{"formula": "Ag2TaNbO6", "sg": "P4/mmm", "case": "temperature: 300", "xc": "self-consistent phonons (a learned potential corrected by r2SCAN, on DFT's structure as the potential relaxed it when warm)", "anharmonicity σ, without zero-point motion, at 300 K by SCPH in a potential corrected to r2SCAN": 0.53}